Crystal & Symmetry & Functional & Result \\
\hline
Ba5Hf4Zr2O17 & Cmmm & HSE06 & cell volume per atom 14 Å3/atom \\
Tl₂SeO₄ & Pnma & HSE06 & calculated energy gap 4.7 eV \\
NiKH₃ & Pm3̄m & r2SCAN & magnetic moment 0.0 μB per atom \\
Pd2PtCu & P4/nmm & r2SCAN & energy relative to competing phases 27 meV/atom; DOS at the Fermi level 1.14 per eV per atom \\